r²SCAN gives Cs2Sr2BiAs (P4mm) a lowest optical phonon frequency at Γ (imaginary shown as negative) of 26.52 1/cm, a κl,avg (300 K) of 0.625 W/(m·K), a phonon thermal conductivity perpendicular to the c-axis at 300 K of 0.735 W/(m·K), a c-axis κ_lat at 300 K of 0.406 W/(m·K) and a κl,avg (300 K, no isotope scattering) of 0.626 W/(m·K).

MACE-MPA-0 (machine-learned potential) predicts that Li3SbSe2Te2 (Cmm2) has an E_form of -0.62 eV per atom.

r²SCAN predicts that As2K3Na2Rb (P3m1) (uniaxial strain ∥ [11-20]: -3%, transverse dimensions constant) has a lowest optical phonon frequency at Γ (imaginary shown as negative) of 49.14 1/cm.

DFT-LDA predicts that AlF5Mn (Immm) has a largest single-site spin moment (m_max) of 4.557 Bohr magnetons. In experiments on AlF5Mn (phase not stated), the ordered moment is 4.05 μB (for Mn, 1.2 K).

AM05 gives LaAg2SnGe (I4mm) an E_form of -0.48 eV per atom.

optB86b-vdW predicts that C2N4NbZr5 (Amm2) (remark: doubtful: it includes the strain energy of another functional's geometry) has an E_form of -1.14 eV per atom.

MACE-MPA-0 (machine-learned potential) predicts that TiRhCu2 (P4/nmm) (remark: without LO-TO splitting) has a maximum zone-center phonon frequency (no LO-TO splitting) of 263 1/cm.

DFT-LDA predicts that MnTe (manganese monotelluride) (Cmc21) (-2.4% (100) biaxial strain) has a computed band-gap energy of 1.09 eV. As measured, unstrained MnTe (NiAs type, P63/mmc) has a band gap of 1.3 eV (bulk crystal).